First-principles data

- Be3La2P4 (space group P-6m2, hexagonal): SCAN (remark: doubtful: it includes the strain energy of another functional's geometry) E_form -0.82 eV atom⁻¹
- FeCo2Ni2 (space group I4/mmm): GGA-PBE E_form 0.01 eV atom⁻¹
- ordered Ga0.25Al0.75As (space group R3m, rhombohedral): PBE+D3 (remark: doubtful: it includes the strain energy of another functional's geometry) E_form -0.46 eV atom⁻¹
- NbO7Y3 (space group Cmcm, orthorhombic): revPBE (remark: doubtful: it includes the strain energy of another functional's geometry) E_form -3.19 eV atom⁻¹
- tetragonal SrTiO3 (space group I4/mcm): LDA E_form -3.54 eV atom⁻¹ [measured: SrTiO3 (Pm-3m): formation enthalpy = -1680.7 kJ/mol (298 K)]
- In3Al3AsP5 (space group Cm): PET-OMAD-S (machine-learned potential) E_form -0.35 eV atom⁻¹
- As2GeOTi (space group P2_1, monoclinic): GGA-PBE E_form -0.70 eV atom⁻¹
- ordered InTe0.5Se0.5 (space group R3m, rhombohedral): PBE+D3 (remark: doubtful: it includes the strain energy of another functional's geometry) E_form -0.49 eV atom⁻¹